Calculated properties

near-interface H interstitial in the m-ZrO$_{2}$(001)/a-SiO$_{2}$ stack, 6.8 Å into the amorphous SiO2 from interface 2, bonded to 1 O at charge +1, bonded to 1 Si at charge -1 / TASK (remark: one site in one model; a metastable level in HSE06; the same calculation in HSE06 missed its lab check) / transition level above valence band of monoclinic ZrO2 (0/-1): 3.39 eV
α-cristobalite SiO2(101) with 4.9 single silanols per nm², band of the antisymmetric Ga-C stretch of CH3 bonded to Ga (2 modes per cell) at the reacting site after the step Hf-O-H* + GaMe3 → Hf-O-GaMe2* + CH4 (earlier: HfCl4 binds at O-H and loses Cl as HCl, then H2O replaces the grafted group's Cl with OH, releasing HCl (three times)), 1.6 nm² cell / r2SCAN+rVV10 (remark: such values missed their lab check in r2SCAN+rVV10; the product may have lower forms; less sure, as it couples to atoms that were held) / harmonic wavenumber (intensity-weighted mean): 608 cm-1 / harmonic wavenumber with D in place of H: 575 cm-1